Calculated properties

a-InGaZnO$_{4}$ (cooling rate 3 K/ps), In atom (bonded to 6 O at 2.09 to 2.38 Å), defect-free, quenched sample 4 / LAK on r2SCAN geometries (remark: such values missed their lab check, which had only other elements; a learned potential made the glass) / ¹¹⁵In C_Q -232 MHz
methyl-functionalized amorphous SiO$_{2}$ (model of SiOCH) with 2.8 Si-CH$_{3}$/nm² and 1.4 OH/nm², reaction butanal → C4H8O(CH3)* (in which the surface's Si-C bond parts, with what it took from the surface in brackets), 1.45 nm² cell / r2SCAN+rVV10 (remark: not checked against measurements; one patch of a glass that a learned potential made; the slab may have a lower form) / E(adsorbed products) − E(separated reactants) -1.70 eV
monoclinic HfO2 (P21/c), interstitial In, in the lowest form on its migration path / r²SCAN (remark: a rival form or path lies close; not checked against measurements) / V$_{rel}$ (q = +3, E$_{F}$ = VBM) 14.1 Å^3 / Ω$_{rel}$ for q = +3 with E$_{F}$ at the conduction-band minimum 16.7 Å^3
hcp Ru (10$\bar{1}$2)[1$\bar{2}$10] symmetric tilt grain boundary containing N, one solute atom per 0.69 nm² / r²SCAN (remark: only its sign was checked against measurements) / Rice-Wang change in work of separation per solute atom, solute left in its as-cleaved position (negative if embrittling) -1.28 eV / ΔW$_{sep}$ per unit area, no solute redistribution after cleavage -0.30 J m⁻²